Computed values

Cs$_{3}$PO$_{4}$ (caesium phosphate) [Imm2, orthorhombic] by DFT (r2SCAN) => calculated minimum vertical gap between the valence and conduction bands 4.21 eV
SrBi$_{7}$Te$_{2}$ [R-3m, rhombohedral] by DFT (r2SCAN) => calculated band-gap energy 0.0 eV
KBrF$_{2}$ [R-3m, rhombohedral] by HSE06, of the electrons alone, at long wavelengths => optical anisotropy Δn 0.202, n 1.434
La4Si3 [I-43d] by PBEsol, Reuss's bound at 300 K => B$_{R}$ (300 K, PBEsol) 52.7 GPa
CaGa2SiO6 [P21/c] by DFT (r2SCAN) => m*$_{DOS}$,e 0.39 m_0, minimum directional electron effective mass 0.37 m_0, maximum directional electron effective mass 0.41 m_0, vertical energy gap from the conduction band edge to the next band up 2.27 eV, hole DOS mass 5.26 m_0, smallest principal effective mass of holes 3.29 m_0
BaTe$_{2}$Br [Cmcm, orthorhombic] by r2SCAN+rVV10 => magnetic moment per atom 0.0 Bohr magnetons per atom
YRu2B2 [Fddd] by DFT (r2SCAN) => imaginary part of the interband dielectric function averaged over 800–2500 nm 23.4, average C$_{abs}$/V of a small sphere in water (λ = 700–1350 nm) 4.6 μm² per μm³, average C$_{abs}$/V of a small sphere in water (λ = 400–700 nm) 13.6 μm² per μm³
KTlTe$_{3}$ [Imm2, orthorhombic] by DFT (r2SCAN) => clamped-ion dielectric permittivity ε(∞) 14.33
Al$_{2}$C [Fm-3m, cubic] by DFT (r2SCAN) => V/N 13 Å³/atom
rhombohedral pyrochlore La$_{3}$Zn$_{2}$Sb$_{3}$O$_{14}$ by DFT (r2SCAN) => theoretical density 6.54 g cm⁻³, energy relative to the most stable decomposition products -6 meV/atom, crystal binding energy relative to isolated atoms 5.24 eV per atom
Li$_{2}$TiB$_{2}$O$_{6}$ [R-3, rhombohedral] by a learned potential, on a structure that the potential relaxed and DFT didn't => MLIP-relaxed volume (no DFT relaxation) 8.76 Å³/atom, formation energy from a machine-learning potential on its own relaxed structure without DFT relaxation -2.809 eV per atom, MLIP energy above competing phases (MLIP-relaxed structure, no DFT relaxation) 49 meV/atom
LiHg$_{2}$S$_{2}$I [Cmc2$_{1}$, orthorhombic] by DFT (r2SCAN) => E$_{f}$ -0.6 eV per atom